DFT results

With transition-state theory on r2SCAN+rVV10 (no better than guessing on published processes), we obtain for the initial uptake of MoOCl4 with no inhibitor on bare Mo(110) versus 4H-SiC(0001), with one OH on each top Si atom (P_prec = 10 Pa) (remark: this method missed its lab check on sticking probabilities; first steps on ideal surfaces, not a film's selectivity; this approach missed its lab check on selectivity; uptake on Mo(110) may be too high; uptake on hydroxylated SiC may be too high) a log₁₀ of the uptake-rate ratio of Mo(110) to hydroxylated SiC at 250 °C of 10.9, a log₁₀ of the uptake-rate ratio of Mo(110) to hydroxylated SiC at 400 °C of 9.7 and a log₁₀ of the uptake-rate ratio of Mo(110) to hydroxylated SiC at 550 °C of 8.9.